Computed values

DFT-r2SCAN run on Ba₅Ag₂In (space group I4/mcm, No. 140) finished: net magnetization = 0.1 Bohr magnetons per atom
DFT-r2SCAN run on Mn₂Co₄Ga₂C (space group I4/mmm, No. 139) finished: net magnetization = 1.1 Bohr magnetons per atom
DFT-r2SCAN run on Li₃CeNp₂Se₆ (space group C2/m, No. 12) finished: net magnetization = 0.8 Bohr magnetons per atom
DFT-r2SCAN run on Ni₁₂ZnIn₃ (space group P4/mmm, No. 123) finished: net magnetization = 0.3 Bohr magnetons per atom
DFT-r2SCAN run on FeNi6Pd (space group P-6m2) finished: net magnetization = 1.0 Bohr magnetons per atom
DFT-r2SCAN run on Rb₃Np(PO₄)₂ (space group C2/m, No. 12) finished: net magnetization = 0.3 Bohr magnetons per atom
DFT-r2SCAN run on Sc8Cu2Ga (space group C2/m) finished: net magnetization = 0.0 Bohr magnetons per atom
r2SCAN+rVV10 run on K4AgBr6 (space group P4/mnc) finished: net magnetization = 0.0 Bohr magnetons per atom
r2SCAN+rVV10 run on K2PuSnBr8 (space group P2/m) finished: net magnetization = 0.0 Bohr magnetons per atom
DFT-r2SCAN run on Sc₃HfZn₈ (space group P3m1, No. 156) finished: net magnetization = 0.2 Bohr magnetons per atom
DFT-r2SCAN run on Rb₄OsO₄ (space group I4/m, No. 87) finished: net magnetization = 0.0 Bohr magnetons per atom
DFT-r2SCAN run on LaCrN₂ (space group Cmce, No. 64) finished: net magnetization = 0.0 Bohr magnetons per atom
r2SCAN+U run on Sr4NiFe3O12 (space group Im-3m) finished: net magnetization = 0.6 Bohr magnetons per atom
DFT-r2SCAN run on Y₃Al (space group P6₃/mmc, No. 194) finished: net magnetization = 0.3 Bohr magnetons per atom
DFT-r2SCAN run on Na₄Ag₃BaF₁₂ (space group Im3̄, No. 204) finished: net magnetization = 0.1 Bohr magnetons per atom
r2SCAN+U+rVV10 run on CsTiVBr₆ (space group C2, No. 5) finished: net magnetization = 0.0 Bohr magnetons per atom
DFT-r2SCAN run on TiFe3 (space group Fm-3m) finished: net magnetization = 1.4 Bohr magnetons per atom
r2SCAN+U run on CaMnF₄ (space group P4/nbm, No. 125) finished: net magnetization = 0.0 Bohr magnetons per atom
r2SCAN+rVV10 run on CsMnPuS₃ (space group Cmcm, No. 63) finished: net magnetization = 0.0 Bohr magnetons per atom
r2SCAN+U run on MnTcO₄Br (space group C2/m, No. 12) finished: net magnetization = 0.0 Bohr magnetons per atom
r2SCAN+rVV10 run on BiMnIn2Se6 (space group C2/c) finished: net magnetization = 0.4 Bohr magnetons per atom
r2SCAN+rVV10 run on ReCl₂F₆ (space group Pc, No. 7) finished: net magnetization = 0.1 Bohr magnetons per atom
DFT-r2SCAN run on La₂CoNiGe₄ (space group Amm2, No. 38) finished: net magnetization = 0.0 Bohr magnetons per atom
DFT-r2SCAN run on MgMn2Ga2 (space group P4/mbm) finished: net magnetization = 1.3 Bohr magnetons per atom
DFT-r2SCAN run on CaLa₄Y₂ (space group R3̄m, No. 166) finished: net magnetization = 0.0 Bohr magnetons per atom
r2SCAN+rVV10 run on C₄H₈CuO₆ (space group P1̄, No. 2) finished: net magnetization = 0.0 Bohr magnetons per atom
r2SCAN+U run on Sr₃Mn₂VO₉ (space group P2/c, No. 13) finished: net magnetization = 0.0 Bohr magnetons per atom
DFT-r2SCAN run on VGaAsO (space group P4/nmm, No. 129) finished: net magnetization = 0.0 Bohr magnetons per atom
r2SCAN+U run on Rb₃La₂CeO₆ (space group C2/m, No. 12) finished: net magnetization = 0.1 Bohr magnetons per atom
DFT-r2SCAN run on CrCu₇ (space group Fm3̄m, No. 225) finished: net magnetization = 0.5 Bohr magnetons per atom
r2SCAN+rVV10 run on BaSc₂P₂ (space group P3̄m1, No. 164) finished: net magnetization = 0.0 Bohr magnetons per atom
DFT-r2SCAN run on LiCdZn2F8 (space group C2/m) finished: net magnetization = 0.1 Bohr magnetons per atom